{"formula": "thermal ALD cycle MoF₆ / purge / H₂O / purge for Mo on Mo(110)", "case": "doses: 10 Pa for 2 s then 100 Pa for 10 s, with 5 s purges", "xc": "a mean-field microkinetic model on RPBE//rev-vdW-DF2 (worse than guessing on published processes)", "remark": "this model missed its lab check; saturation is unsure, as dense layers rebuild the surface; no growth of Mo; that may be false, as this functional puts deposition too far uphill; not yet steady", "net Mo growth per cycle (200 °C) [atoms/nm²]": 0.00}